Calculated properties

(101)-oriented anatase-phase TiO2 with HF adsorbed on its previously bare surface at an areal density of 3.4 nm⁻², A = 1.16 nm² per surface cell
functional: r²SCAN+rVV10
remark: a rebuilt layer, which a real surface needn't reach; from a provisional projection
baseline mean ICOHP per surviving O–Ti back bond, prior to modification, surface O that goes on to bond 1 added H: -5.92 eV
post-modification mean ICOHP of surviving back bonds to Ti at surface O bonded to 1 added H: -3.72 eV